Calculated properties

## adsorbate-free Mo(110), band of the C-H stretch of CH3 bonded to In and Mo (the higher in wavenumber of 2 such; one mode per cell) at the reacting site after the step InMe3 → InMe2* + Me*, cell area 1.1 nm²
r2SCAN+rVV10 results
remark: the product may have lower forms
avg. bond length (stretching bonds): 1.093 Å
Cartesian harmonic force constant k coupling the two atoms along their bond: 30.4 eV/Å²